DFT results

| crystal | space group | method | remark | formation energy [eV/atom] |
|---|---|---|---|---|
| Ta$_2$MnIn intermetallic | P4/mmm | LDA | doubtful: it includes the strain energy of another functional's geometry | 0.0 |
| SbAlF$_6$ | R-3 | LAK | doubtful: it includes the strain energy of another functional's geometry | -3.2 |
| CuAsTe | Pbcn | r2SCAN | - | -0.1 |
| NbCr$_2$Rh$_3$ intermetallic | Pmma | PBE | - | -0.2 |
| Ta$_4$TiVFe$_2$ intermetallic | P4/mmm | MACE-MPA-0 (machine-learned potential) | - | -0.1 |
| ordered MnSe$_{0.5}$Te$_{0.5}$ | Pmmn | r2SCAN | not the ground state | -0.7 |
| SrAg$_3$Ga$_2$ intermetallic | P6/mmm | r2SCAN | - | -0.2 |
| Sb$_2$S$_2$Se | R-3m | LDA | - | -0.4 |